Simulation summary

r2SCAN+rVV10 predicts that GaInS$_{2}$Se (Cmc2$_{1}$) (600 K) has a median MFP of heat-carrying phonons of 35 nm, a median speed of heat-carrying phonons of 2.1 km/s and a median lifetime of heat-carrying phonons of 15 ps.
r2SCAN+U gives MnFeTi$_{2}$O$_{6}$ (manganese iron titanium oxide) (P1) (600 K) a median MFP of heat-carrying phonons of 17 nm, a median speed of heat-carrying phonons of 3.8 km/s and a median lifetime of heat-carrying phonons of 3.8 ps.
r2SCAN+rVV10 predicts that InS (indium sulfide) (P6$_{3}$/mmc) (300 K) has a median MFP of heat-carrying phonons of 82 nm, a median speed of heat-carrying phonons of 1.8 km/s and a median lifetime of heat-carrying phonons of 40 ps.
r2SCAN+rVV10 predicts that the Sr-Mg-Bi compound SrMg$_{5}$Bi$_{4}$ (P$\bar{3}$m1) (300 K) has a median MFP of heat-carrying phonons of 11 nm, a median speed of heat-carrying phonons of 1.5 km/s and a median lifetime of heat-carrying phonons of 8.4 ps.
r2SCAN+rVV10 predicts that CdZn3Te4 (P-43m) (at 300 K) has a median MFP of heat-carrying phonons of 160 nm, a median speed of heat-carrying phonons of 1.8 km/s and a median lifetime of heat-carrying phonons of 89 ps.
r2SCAN gives t-BFe$_{3}$ (I$\bar{4}$) (300 K) a median MFP of heat-carrying phonons of 44 nm, a median speed of heat-carrying phonons of 3.5 km/s and a median lifetime of heat-carrying phonons of 11 ps.
r2SCAN gives BaMg2F6 (P4/mmm) (at 300 K) a median MFP of heat-carrying phonons of 19 nm, a median speed of heat-carrying phonons of 2.6 km/s and a median lifetime of heat-carrying phonons of 6.4 ps.
r2SCAN+rVV10 predicts that GeSe (R-3m) (at 600 K) has a median MFP of heat-carrying phonons of 16 nm, a median speed of heat-carrying phonons of 2.0 km/s and a median lifetime of heat-carrying phonons of 7.8 ps.
r2SCAN gives α-Gd$_{2}$S$_{3}$ (300 K) a median MFP of heat-carrying phonons of 23 nm, a median speed of heat-carrying phonons of 2.3 km/s and a median lifetime of heat-carrying phonons of 9.0 ps.
r2SCAN predicts that As$_{2}$O$_{7}$SrZn (P2$_{1}$/c) (600 K) has a median MFP of heat-carrying phonons of 12 nm, a median speed of heat-carrying phonons of 2.4 km/s and a median lifetime of heat-carrying phonons of 3.7 ps.
r2SCAN+U gives Bi$_{2}$NiO$_{6}$ (bismuth nickel oxide) (Pnnm) (300 K) a median MFP of heat-carrying phonons of 94 nm, a median speed of heat-carrying phonons of 2.6 km/s and a median lifetime of heat-carrying phonons of 29 ps.
r2SCAN+U predicts that Y$_{2}$MnF$_{8}$ (yttrium manganese fluoride) (C2/m) (300 K) has a median MFP of heat-carrying phonons of 7.3 nm, a median speed of heat-carrying phonons of 3.1 km/s and a median lifetime of heat-carrying phonons of 2.2 ps.
r2SCAN+U predicts that NiRhF$_{6}$ (nickel rhodium fluoride) (R$\bar{3}$) (600 K) has a median MFP of heat-carrying phonons of 14 nm, a median speed of heat-carrying phonons of 3.1 km/s and a median lifetime of heat-carrying phonons of 4.3 ps.
r2SCAN+U gives Ag$_{2}$Ni$_{3}$F$_{8}$ (silver nickel fluoride) (C2/m) (300 K) a median MFP of heat-carrying phonons of 15 nm, a median speed of heat-carrying phonons of 1.8 km/s and a median lifetime of heat-carrying phonons of 7.6 ps.
r2SCAN gives Y2ZnS4 (Pnma) (at 300 K) a median MFP of heat-carrying phonons of 100 nm, a median speed of heat-carrying phonons of 2.5 km/s and a median lifetime of heat-carrying phonons of 30 ps.
r2SCAN+U gives AgCoRhF6 (P312) (at 600 K) a median MFP of heat-carrying phonons of 3.9 nm, a median speed of heat-carrying phonons of 1.7 km/s and a median lifetime of heat-carrying phonons of 1.9 ps.